Formula	Space group	System	Method	Workfunction [eV]
ordered MgIn₀.₈Al₀.₂(101) surface	No. 123	9.4 Å film	MS-PBEl	3.77
ScBaP(100) surface	No. 129	10.5 Å film	HSE06	2.90
Zn₂PdY₃(110) surface	No. 123	5.0 Å film	HSE06	3.20
PdS(101) surface	No. 131	6.0 Å film	r2SCAN	5.94
MoTa₆	-	(10-11) film, about 8 Å thick ({653} on the underlying cubic axes), with Hf for the outermost Ta	r2SCAN	3.62
WTaSi₄(110) surface	No. 123	9.1 Å film	MS0	4.21
Ti2NiAs	P21/m	(010) surface, 7.1 Å film	r2SCAN	3.73
Zn₂Cu₄Ca	-	(101) film, about 8 Å thick (on the ordered crystal's own axes)	LDA	4.67
Al₆Ta	-	(101) film, about 8 Å thick ({771} on the underlying cubic axes), with In for the outermost Al	r2SCAN	4.25
NbV5W4	P4/mmm	(110) surface, 8.6 Å film	BLYP	3.93
SnIr₂Sr₂(010) surface	No. 15	9.1 Å film	r2SCAN	3.30
Ni₃Pt₂Co(101̄0) surface	No. 164	4.6 Å film	r²SCAN+rVV10	5.04
Co₃IrRu(010) surface	No. 44	7.1 Å film	PBEsol	5.07
AlCo₆Fe₅(001) surface	No. 71	6.0 Å film	PBEsol	5.00
Sn₄Cu(101) surface	No. 125	4.3 Å film	N12	3.97
Mo₃W₂Ta₄(101̄0) surface	No. 164	15.6 Å film	PBEsol	4.10